We ran LDA on the (110) surface of Fe3PtNi2 [P4/mmm, #123] (7.3 Å thick) and found that its magnetic moment per atom is 1.7 μ_B/atom. When Ce4Te3SeF4 [I4mm, #107] is calculated with SevenNet-0 (machine-learned potential), the G_VRH is 22.05 GPa, the Young's modulus (Voigt–Reuss–Hill average) is 58.43 GPa, the maximum zone-centre vibrational frequency of the computational cell is 236.1 cm-1, the mixing energy relative to CeTeF and CeSeF in the P4/nmm structure is 22.90 meV atom⁻¹, the Voigt-Reuss-Hill Poisson ratio ν_VRH is 0.325 and the polycrystalline longitudinal sound velocity is 3.551 km s⁻¹. We ran GGA-PBEsol on VW3B8 [P6/mmm] and found that its incompressibility is 332 GPa. When the point defect V_In× (site 5 of 7) in In7N2P2Sb3 [R3m, #160] (cell size N_atoms = 42) is calculated with TASK, the density of states within about 0.4 eV of the Fermi energy is 0.240 states/eV per atom. We ran r²SCAN on the point defect Na_i× in Na2CdBr4 [Cmmm, #65] (cell size N_atoms = 28) and found that its maximum displacement of a host atom from its unrelaxed position is 0.179 angstrom. When MgTi5Ni6 [Immm, #71] is calculated with r²SCAN, the lattice parameter a is 4.225 angstrom, the lattice parameter b is 6.077 angstrom, the unit cell dimension c is 12.67 angstrom, the ρ is 6.287 g/cm^3, the average nearest-neighbor distance is 2.506 angstrom and the average distance from Ti to its 8 nearest neighbors is 2.577 angstrom. When LN-type ZnSnO3 is calculated with SCAN+rVV10, the theoretical widest band gap in the vicinity of the Fermi level is 1.893 eV and the theoretical ε(lowest unoccupied) − ε(highest occupied) is 1.893 eV. Measurements on it find a band gap of 3.4 eV. When YSeF [P63/mmc, #194] is calculated with r²SCAN+SOC, the ΔE_f is -3.2 eV per atom. When the (100) surface of Cs2TlSb [Imm2] (9.2 Å film) is calculated with r²SCAN, the theoretical E_gap is 0.9 eV. We ran r²SCAN on the point defect V_Ti× (site 4 of 4) in Ti6InBi [Amm2, #38] (cell size N_atoms = 32) and found that its average outward displacement of the defect's nearest neighbors is -0.016 angstrom and its maximum displacement of a host atom from its unrelaxed position is 0.168 angstrom. We ran WC on the point defect V_Pd× in BaIr2PdGa4 [R-3m, #166] (32 atoms per supercell, pure elements as reference) (remark: doubtful: it includes the strain energy of another functional's geometry) and found that its ΔE_f is 1.0 eV. We ran HSE on ZrTiO4 [I41md] and found that its V/N is 12 A^3/atom. When the point defect V_Ge× in PtGeTe [P213, #198] (24 atoms per supercell, pure elements as reference) is calculated with HSE (remark: doubtful: it includes the strain energy of another functional's geometry), the ΔE_f is 2.7 eV. We ran HLE16 on the (110) surface of ordered Hg0.5Zn0.5Se [I-42d, #122] (8.3 Å thick) and found that its ionization potential (IP) is 7.2 eV. When Zn2Cu2Sn3SiP8 [C2] is calculated with HSE (remark: doubtful: it includes the strain energy of another functional's geometry), the mixing energy relative to Zn4Sn3SiP8 and Cu4Sn3SiP8 in the C2 structure is 19.01 meV atom⁻¹. We ran HISS on the point defect Ge_Cu (site 2 of 2) in Cu3SbS4 [Pmn21, #31] (on 1 of 12 sublattice sites) and found that its density of states within about 0.4 eV of the Fermi energy is 0.184 states/eV per atom. When Nb5Te4 [I4/m, #87] is calculated with r²SCAN+SOC, the density of states within about 0.4 eV of the Fermi energy is 0.601 states/eV per atom. We ran GGA-PBEsol on the (100) surface of Fe2NiB [Pnma, #62] (7.9 Å thick) and found that its surface energy σ is 3.4 J m⁻². We ran LDA on Mg3Y2Au2 [Cmmm, #65] and found that its density of states within about 0.4 eV of the Fermi energy is 0.571 states/eV per atom. We ran GGA-PBEsol on Ca5MgTeS5 [Cm, #8] and found that its V/N is 23 A^3/atom. We ran HISS+SOC on ordered InAs0.2Sb0.8 [Cm, #8] and found that its theoretical E_gap is 0.2 eV. We ran HSE on Ba4Zn2AsP3 [P1] and found that its theoretical E_gap is 0.8 eV. We ran MACE-MPA-0 (machine-learned potential) on V8Au [I4/mmm, #139] and found that its ΔE_f is 0.0 eV per atom. We ran HSE on the point defect V_S× (site 6 of 6) in CdZn2S3 [Cm, #8] (cell size N_atoms = 36) and found that its theoretical widest band gap in the vicinity of the Fermi level is 2.845 eV and its theoretical ε(lowest unoccupied) − ε(highest occupied) is 2.845 eV. When NiAg3Cu2Al8 [Pm, #6] is calculated with r²SCAN (remark: doubtful: it includes the strain energy of another functional's geometry), the ΔE_f is -0.1 eV per atom. When the point defect As_V in A15 V3Au (on 1 of 24 sublattice sites) is calculated with r²SCAN+SOC, the density of states within about 0.4 eV of the Fermi energy is 1.215 states/eV per atom. We ran r²SCAN on the (101) surface of TiNb [P4/nmm, #129] (11.6 Å thick) and found that its average nearest-neighbor distance is 2.717 angstrom, its slab thickness between the outermost nuclei is 10.45 angstrom and its shortest interatomic distance is 2.602 angstrom. When the (100) surface of MnAg3S4 [I-42m, #121] (14.0 Å thick) is calculated with HSE, the magnetic moment per atom is 0.2 μ_B/atom. We ran HSE on Mo substituting for Cr (9-fold site) in Cr5B2P [Fmmm] (1 in 20) (remark: doubtful: it includes the strain energy of another functional's geometry) and found that its ΔE_sub is -0.8 eV. When a (010) surface slab of TaPt2Si3 (thickness: approx. 9 Å, indexing: ordered cell, substitution: Hf for outermost Ta) is calculated with GGA-PBEsol, the density of states within about 0.2 eV of the Fermi energy is 0.568 states/eV per atom. When ordered CdI1.5Br0.5 [Pm, #6] is calculated with rVV10 (remark: doubtful: it relaxed to a cell whose proportions differ from the given one's by over 8%), the V/N is 35 A^3/atom. We ran HSE on Ru3Ir [P63/mmc, #194] and found that its density of states within about 0.2 eV of the Fermi energy is 0.712 states/eV per atom.